DFT results

Compound & Case & Functional & Remark & +1/-1 CTL with respect to the VBM of Si [eV] \\
\hline
interstitial hydrogen near the Si(001)/SiO₂ interface (model 2) & d = 0.1 Å into Si from interface 1, 2-fold Si coordination for q = +1, 1-fold for q = -1 & HISS & one site in one model; includes a wider rearrangement of the stack; its rebonding leaves an atom further out short of a bond; its depth differs with its charge; the same calculation in HSE06 missed its lab check & 1.01 \\